Simulation summary

Crystal & Space group & Case & Functional & Remark & Result \\
\hline
OsSi & Pm$\bar{3}$m & freestanding [100]-oriented nanowire, 0.57 nm in diameter,, longitudinal transport at 300 K, one 6-atom Os$_{3}$Si$_{3}$ unit per period & PBEsol on rescaled r2SCAN geometries & not checked against measurements; functionals differ widely on its moments; its moments gain little, and may vanish with more k-points; very sensitive to the Fermi level & ballistic conductance 3.24 G₀; G$_{ballistic}$/A 0.970 ×10¹⁵ S/m²; ballistic conductance per unit area relative to bulk 2.18; relative conductivity σ/σ$_{bulk}$ (constant-τ approximation, same τ for both) 0.856 \\
Nb$_{3}$Al & Pm$\bar{3}$n & freestanding [100]-oriented nanowire, 0.42 nm in diameter,, longitudinal transport at 300 K, one 4-atom AlNb$_{3}$ unit per period & r²SCAN & not checked against measurements; another spin state competes & ballistic quantum conductance at ΔE$_{F}$ = -0.2 eV 0.617 G₀; ballistic quantum conductance at ΔE$_{F}$ = -0.1 eV 0.0185 G₀; ballistic quantum conductance at ΔE$_{F}$ = +0.1 eV 0.0193 G₀; ballistic quantum conductance at ΔE$_{F}$ = +0.2 eV 0.635 G₀ \\
TaSi2 & P6222 & free-standing 0.47 nm diameter [0001] nanowire, 8 atoms per repeat, as Ta3Si5, 300 K, current along the wire & r²SCAN & not checked against measurements; very sensitive to the Fermi level; another spin state competes & ballistic conductance 1.83 G₀; G$_{ballistic}$/A 0.804 ×10¹⁵ S/m²; ballistic conductance per unit area relative to bulk 2.41; relative conductivity σ/σ$_{bulk}$ (constant-τ approximation, same τ for both) 1.56 \\